According to DFT-PBEsol, monoclinic TiZr2HfO8 [P2, No. 3] (shear strain of +1.5% between the [010] and [001] directions) has an energy relative to the unstrained structure of 0.414 meV per atom and a shear component of the stress tensor of 0.656 GPa.

According to DFT-PBE, an ultrathin sheet of CuLiBr2 (uniaxial strain ε_yy = -0.5%, y in-plane and ⊥ shortest lattice vector) has an energy relative to the unstrained structure of 0.074 meV per atom and a σ_2D (uniaxial, tensile positive) of -0.080 N/m.

According to PET-OMAD-S (machine-learned potential), monoclinic InB2N3 [Cm, No. 8] (shear strain of +4.5% between the [100] and [010] directions) has an energy relative to the unstrained structure of 10.15 meV per atom and a shear component of the stress tensor of 6.747 GPa.

At the DFT-PBEsol level, rhombohedral Zn3Cd2S3Se2 [R3m, No. 160] (uniaxially strained by -1.5% along [0001]) shows an energy relative to the unstrained structure of 1.534 meV per atom and an axial stress under uniaxial loading (tensile positive) of -1.346 GPa.